First-principles data

Calculations on InAl2As3 (I-4m2) with HSE06 hybrid DFT yield a volume of 25 Å³ per atom.

Calculations on Hf2GaN (P6_3/mmc) with RPA@r2SCAN yield a formation energy of -1.1 eV per atom.

Calculations on Zn2Al3InO8 (R-3m) with DFT-LDA (remark: doubtful: it includes the strain energy of another functional's geometry) yield a formation energy of -2.8 eV per atom.

Calculations on RuAlO4 (P2_1/c) with GGA-PBEsol yield a net magnetic moment of 0.1 μB per atom.

With DFT-LDA, we obtain for ordered TlI0.5Cl0.5 (Amm2) (-0.5% (001) biaxial strain) a volume of 31 Å³ per atom.

Calculations on Na2ZnSiS4 (I-4) with DFT-LDA yield a hole mass (harmonic mean over directions) of 0.652 m_e.

With HSE06 hybrid DFT, we obtain for PbCd3SSe3 (Pmm2) a calculated smallest direct gap of 2.198 eV.

Calculations on Hf2GaSb3 (P-4m2) with DFT-LDA yield a volume of 21 Å³ per atom.

With DD-RSH-CAM, we obtain for Al2GeSe (I-42d) (+3% (001) biaxial strain) a calculated smallest direct gap of 1.811 eV.

Calculations on scheelite-type CaMoO4 (I4_1/a) (+2% (001) biaxial strain) with GGA-PBEsol yield an energy relative to the unstrained cell of 4.967 meV/atom and a mean in-plane stress, positive in tension of 2.959 GPa.

Calculations on AlPS2TeSe (P1) (1 + 1 superlattice) with GGA-PBEsol yield a mean electron effective mass of 0.67 electron masses.

Calculations on ordered Cd0.8Hg0.2S (I-4m2) with GGA-PBEsol yield a bulk modulus of 61 GPa.